Calculated properties

Within DFT (r2SCAN), an In atom (neighbours O at 2.08, 2.09, 2.18, 2.21 and 2.23 Å; nearest metal Ga at 3.08 Å; 4.6 Å from the defect) at an O vacancy (charge +1; the missing O was bonded to 1 In, 1 Ga and 1 Zn; nearest metals Ga at 1.7 Å, Zn at 2.1 Å, In at 2.4 Å, Zn at 3.0 Å and Ga at 3.5 Å) in InGaZnO₄ with an amorphous structure (remark: a learned potential made the glass; this form is never the stable one in HSE06) is found to have a s-channel spin population in the atom's projector augmented-wave sphere of 0.002 electrons, an on-site p spin magnetisation within the PAW radius of 0.001 electrons and a d contribution to the atomic spin moment inside the PAW sphere of 0.001 electrons. Within HSE06 on r2SCAN geometries, an In atom (neighbours O at 2.14, 2.14, 2.19, 2.19, 2.20 and 2.31 Å; nearest metal Zn at 3.03 Å; 4.34 Å from the defect) at an O vacancy (charge +1; the missing O was bonded to 3 In; nearest metals In at 1.8 Å, In at 2.3 Å, In at 3.4 Å, In at 3.6 Å and In at 3.7 Å) in amorphous InZnO_x (In/Zn = 2/1) (remark: a learned potential made the glass; it may ionize in a larger cell; this form is never the stable one in HSE06) is found to have a s-channel spin population in the atom's projector augmented-wave sphere of 0.004 electrons, an on-site p spin magnetisation within the PAW radius of 0.002 electrons and a d contribution to the atomic spin moment inside the PAW sphere of 0.001 electrons. Within LAK on r2SCAN geometries, an O atom (neighbours Zn at 1.94 Å (which has 3 O), Zn at 1.95 Å (4 O), In at 2.07 Å (6 O), Zn at 2.17 Å (5 O); 3.28 Å from the defect) at an O vacancy (charge +1; the missing O was bonded to 4 Zn; nearest metals Zn at 1.8 Å, Zn at 1.9 Å, Zn at 2.0 Å, Zn at 3.0 Å and Zn at 3.3 Å) in amorphous multicomponent oxide with In, Ga and Zn cations in a mole ratio of 1:1:4 (remark: a learned potential made the glass; it may ionize in a larger cell; this form is never the stable one in HSE06) is found to have a s-channel spin population in the atom's projector augmented-wave sphere of 0.006 electrons and an on-site p spin magnetisation within the PAW radius of 0.033 electrons. Within DFT (r2SCAN), a Zn atom (neighbours O at 1.92, 1.94, 2.08 and 2.30 Å; nearest metal Ga at 2.79 Å; 5.45 Å from the defect) at an O vacancy holding one H (charge 0; as H on metal; the missing O was bonded to 2 Ga and 1 Zn; nearest metals Zn at 1.8 Å, Ga at 1.9 Å, Zn at 2.5 Å, Ga at 2.8 Å and Ga at 3.3 Å) in amorphous GaZnO_x (Ga/Zn = 1/1) (remark: a learned potential made the glass; this form is never the stable one in HSE06) is found to have a s-channel spin population in the atom's projector augmented-wave sphere of 0.003 electrons, an on-site p spin magnetisation within the PAW radius of 0.012 electrons and a d contribution to the atomic spin moment inside the PAW sphere of 0.030 electrons. An O atom (neighbours Ga at 1.82 Å (which has 4 O), Zn at 1.89 Å (4 O), Zn at 1.90 Å (4 O); 2.8 Å from the defect) at an O vacancy (charge +1; the missing O was bonded to 2 Ga and 2 Zn; nearest metals Zn at 1.6 Å, Ga at 1.8 Å, Ga at 2.3 Å, Zn at 2.4 Å and Ga at 3.4 Å) in amorphous multicomponent oxide with In, Ga and Zn cations in a mole ratio of 1:3:2 was studied in DFT (r2SCAN) (remark: a learned potential made the glass; this form is never the stable one in HSE06), where its s-channel spin population in the atom's projector augmented-wave sphere equals 0.005 electrons and its on-site p spin magnetisation within the PAW radius equals 0.056 electrons. A Zn atom (neighbours O at 1.90, 1.92, 1.94 and 2.05 Å; nearest metal Zn at 3.01 Å; 5.85 Å from the defect) at interstitial H (charge 0; as H on metal; nearest metals Zn at 1.7 Å, In at 1.8 Å, Zn at 2.7 Å, Ga at 3.3 Å and In at 3.4 Å) in amorphous multicomponent oxide with In, Ga and Zn cations in a mole ratio of 1:1:2 was studied in HSE06 on r2SCAN geometries (remark: a learned potential made the glass; the structure isn't a minimum in HSE06; this form is never the stable one in HSE06), where its s-channel spin population in the atom's projector augmented-wave sphere equals -0.003 electrons, its on-site p spin magnetisation within the PAW radius equals 0.001 electrons and its d contribution to the atomic spin moment inside the PAW sphere equals 0.014 electrons. An O atom (neighbours Ga at 1.84 Å (which has 4 O), In at 2.12 Å (4 O), In at 2.24 Å (6 O); 3.26 Å from the defect) at an O vacancy (charge +1; the missing O was bonded to 2 In and 1 Ga; nearest metals In at 1.7 Å, Ga at 1.8 Å, In at 2.5 Å, Ga at 2.9 Å and Zn at 3.0 Å) in amorphous multicomponent oxide with In, Ga and Zn cations in a mole ratio of 2:3:1 was studied in DFT (r2SCAN) (remark: a learned potential made the glass; this form is never the stable one in HSE06), where its s-channel spin population in the atom's projector augmented-wave sphere equals 0.005 electrons and its on-site p spin magnetisation within the PAW radius equals 0.076 electrons. A Zn atom (neighbours O at 1.85, 1.86 and 1.98 Å; nearest metal Zn at 2.89 Å; 4.55 Å from the defect) at an O vacancy (charge +1; the missing O was bonded to 1 Ga and 2 Zn; nearest metals Zn at 1.7 Å, Ga at 1.9 Å, Zn at 2.5 Å, Zn at 3.4 Å and Zn at 3.4 Å) in amorphous Ga-Zn oxide (Ga:Zn = 1:2) was studied in HSE06 on r2SCAN geometries (remark: a learned potential made the glass; this form is never the stable one in HSE06), where its s-channel spin population in the atom's projector augmented-wave sphere equals 0.002 electrons, its on-site p spin magnetisation within the PAW radius equals 0.002 electrons and its d contribution to the atomic spin moment inside the PAW sphere equals 0.001 electrons. Within LAK on r2SCAN geometries, a Ga atom (neighbours O at 1.86, 1.89, 1.95, 1.95 and 1.99 Å; nearest metal Ga at 2.81 Å; 4.81 Å from the defect) at an O vacancy (charge +1; the missing O was bonded to 2 Ga and 1 Zn; nearest metals Zn at 1.9 Å, Ga at 2.1 Å, Ga at 2.3 Å, Ga at 3.5 Å and Zn at 3.8 Å) in amorphous Ga-Zn oxide (Ga:Zn = 2:1) (remark: a learned potential made the glass; this form is never the stable one in HSE06) is found to have a s-channel spin population in the atom's projector augmented-wave sphere of 0.002 electrons, an on-site p spin magnetisation within the PAW radius of 0.003 electrons and a d contribution to the atomic spin moment inside the PAW sphere of 0.001 electrons. Within DFT (r2SCAN), an O atom (neighbours Zn at 1.97 Å (which has 5 O), In at 2.06 Å (3 O), In at 2.28 Å (6 O); 3.36 Å from the defect) at an O vacancy (charge +1; the missing O was bonded to 2 In and 2 Zn; nearest metals In at 1.8 Å, In at 2.3 Å, Zn at 2.5 Å, Zn at 2.9 Å and Zn at 2.9 Å) in amorphous InZnO_x (In/Zn = 1/3) (remark: a learned potential made the glass; it may ionize in a larger cell; this form is never the stable one in HSE06) is found to have a s-channel spin population in the atom's projector augmented-wave sphere of 0.005 electrons and an on-site p spin magnetisation within the PAW radius of 0.072 electrons. Within DFT (r2SCAN), a Zn atom (neighbours O at 2.00, 2.01, 2.05, 2.07 and 2.30 Å; H at 1.75 Å; nearest metal Ga at 2.99 Å; 1.75 Å from the defect) at interstitial H (charge 0; as H on metal; nearest metals Zn at 1.7 Å, Ga at 2.1 Å, Ga at 2.6 Å, Ga at 2.7 Å and Ga at 3.1 Å) in amorphous multicomponent oxide with In, Ga and Zn cations in a mole ratio of 1:4:1 (remark: a learned potential made the glass; this form is never the stable one in HSE06) is found to have a s-channel spin population in the atom's projector augmented-wave sphere of -0.001 electrons, an on-site p spin magnetisation within the PAW radius of 0.011 electrons and a d contribution to the atomic spin moment inside the PAW sphere of 0.072 electrons. Within LAK on r2SCAN geometries, an O atom (neighbours Ga at 1.85 Å (which has 5 O), Ga at 1.95 Å (5 O), Ga at 2.02 Å (5 O); H at 2.28 Å; 2.28 Å from the defect) at interstitial H (charge 0; as unbonded H; nearest metals Ga at 2.4 Å, Ga at 2.4 Å, Ga at 2.5 Å, Ga at 2.7 Å and Ga at 3.0 Å) in amorphous Ga2O3 (remark: a learned potential made the glass; this form is never the stable one in HSE06) is found to have a s-channel spin population in the atom's projector augmented-wave sphere of 0.004 electrons and an on-site p spin magnetisation within the PAW radius of 0.072 electrons.